Formula & Case & Method & Remark & Result \\
\hline
amorphous HfO₂ at zero adsorbate coverage & reaction Hf(CF3COO)4* + 4 H* (on O) → Hf vacancy holding 4 H + Hf(CF3COO)4(g) at a top Hf atom (originally bonded to 5 O), 1.19 nm² supercell & RPBE//r²SCAN+rVV10 & not checked against measurements; a state may be metastable; crowded by its periodic images; one patch of a glass that a learned potential made & desorption energy of the etch product 0.48 eV \\
(11-20) face of alpha-AlF₃ & reaction Al(NMe2)* + 2 F* → Al vacancy + AlF2(NMe2)(g) at a top Al atom (originally bonded to 5 F), 1.39 nm² supercell & ωB97M-V//r²SCAN+rVV10 & not checked against measurements & desorption energy of the etch product 4.32 eV \\
1,2,4-triazole adsorbed on α-cristobalite SiO2(101) with 4.9 single silanols per nm² & coverage 0.61 per nm², intact & HSE06-D3//r²SCAN+rVV10 & the same calculation in r2SCAN+rVV10 missed its lab check & adsorption energy (negative if bound) -1.21 eV \\
Rh(SiH₃)(CO)₂⁻ + CO⁺ ion-pair channel of gas-phase Rh(SiH₃)(CO)₃ under electron impact & - & r²SCAN-D4//ωB97X-D3(BJ) & not checked against measurements & thermochemical threshold energy at 0 K 13.55 eV \\
a-InGaZnO₄ & O atom (neighbours Ga at 1.84 Å (which has 4 O), In at 2.09 Å (5 O), In at 2.13 Å (4 O); 2.38 Å from the defect) at an O vacancy (charge +1; the missing O was bonded to 2 In, 1 Ga and 1 Zn; nearest metals In at 1.8 Å, In at 2.1 Å, Ga at 2.1 Å, Zn at 2.7 Å and In at 3.1 Å) & LAK on r²SCAN geometries & not checked against measurements; a learned potential made the glass & isotropic ¹⁷O hyperfine coupling -70.0 MHz; principal ¹⁷O hyperfine value (smallest in size) -55.0 MHz; principal ¹⁷O hyperfine value (middle in size) -56.0 MHz; principal ¹⁷O hyperfine value (largest in size) -100 MHz \\
solute P at the Σ11 (332) [1-10] symmetric tilt boundary of a bcc Mo bicrystal & interstitial segregant, 1.07 atoms/nm² of boundary & LAK + Landauer transport & the same calculation in r2SCAN missed its lab check on pure metals' clean boundaries; may not be converged & specific resistance added to the clean boundary's 0.030 fΩ m²; specific resistance 0.987 fΩ m²; mean electron reflection probability 53.3 %; Landauer conductance per area 0.5401 ×10¹⁵ S/m² \\
Ru(Me-amd)2(CO)2 adsorbed on Ru(0001) & Me-amd: N,N'-dimethylacetamidinate & detailed balance with unit sticking on rev-vdW-DF2 & this method missed its lab check on binding energies & log10 of the desorption rate constant in s⁻¹ (200 °C) -14.9; log10 of the desorption rate constant in s⁻¹ (300 °C) -8.2; log10 of the desorption rate constant in s⁻¹ (400 °C) -3.5 \\
elementary step Mo(NH)Cl₄* → MoCl₄* + NH* on the Mo/N termination of β-Mo₂N(001) & - & rev-vdW-DF2 & - & Mo-N distance in the transition state (breaking bond) 2.20 Å; magnitude of the transition state's imaginary frequency (rigid slab) 54 cm-1; net Bader charge on the adsorbate in the transition state -1.79 e; zero-point correction to the forward barrier -0.05 eV \\
o-Hf₀.₂₅Zr₀.₇₅O₂ (Pca2₁, polar) with 1.56% of O sites vacant and uncompensated & σ = 0, Zr₂₄Hf₈O₆₃ SQS (one configuration), homogeneous P reversal through P4_2/nmc & r²SCAN+rVV10 & this method missed its lab check; real films switch at far lower fields & intrinsic coercive field from the path's steepest slope (forward) 12.5 MV/cm; intrinsic coercive field from the path's steepest slope (backward) 12.6 MV/cm \\
isolated neutral Os atom & lowest-energy spin-unrestricted solution found & scalar-relativistic r²SCAN & lacks spin-orbit coupling, which matters here & net number of unpaired spins 4 \\
SiOCN (amorphous, 11 at% H, model formula Si₄₀O₄₀N₁₈C₁₀H₁₄) & one CH4 molecule & transition-state theory on rev-vdW-DF2 on r²SCAN+rVV10 geometries & not checked against measurements; the glass is a bond-switching model; may hold only below about 10^5 Pa; uncertain by an order of magnitude or more; a real film may be far more permeable & log10 of the permeability in mol/(m s Pa) (dilute gas, 25 °C, median over 5 cells) -41.0 \\
gaseous ZrCl3I⁻ & doublet, anion of: trichloroiodozirconium & ωB97X-D3(BJ) & - & Zr-Cl distance (center to ligand) 2.412 Å; Zr-I distance 2.766 Å; smallest Cl-Zr-Cl angle 102 degrees; largest Cl-Zr-Cl angle 127 degrees; smallest Cl-Zr-I angle 101 degrees; largest Cl-Zr-I angle 124 degrees \\
Σ19 (331)[1-10] symmetric tilt grain boundary in CsCl-type IrAl & - & r²SCAN & - & shortest Al-Al distance 2.63 Å; shortest Al-Ir distance 2.40 Å; shortest Ir-Ir distance 2.70 Å \\
NMe3 adsorbed on bare Cu2O(111) & 0.81 intact molecules per nm² & rev-vdW-DF2//r²SCAN+rVV10 & - & adsorption energy (negative if bound) -1.65 eV \\
gaseous IrMeF2⁺ & quartet, cation of: difluoro(methyl)iridium & PBE0-D3(BJ)//ωB97X-D3(BJ) & the doublet is spin-contaminated, so the true gap may differ much & electronic energy of the doublet relative to the quartet 0.39 eV \\
a-InGaO (In:Ga = 2:1) & O vacancy (charge +1; the missing O was bonded to 4 In; nearest metals In at 2.1 Å, In at 2.2 Å, In at 2.4 Å, In at 2.5 Å and Ga at 3.4 Å) & r²SCAN & not checked against measurements; a learned potential made the glass; it may ionize in a larger cell; this form is never the stable one in HSE06 & standard deviation of the whole ESR pattern from In, Ga and H hyperfine splittings 179.1 mT; standard deviation of the whole ESR pattern from In, Ga and H hyperfine splittings (without the nucleus that adds most) 95.0 mT; participation ratio of the spin (as a share of a cell of about 180 atoms) 0.133 \\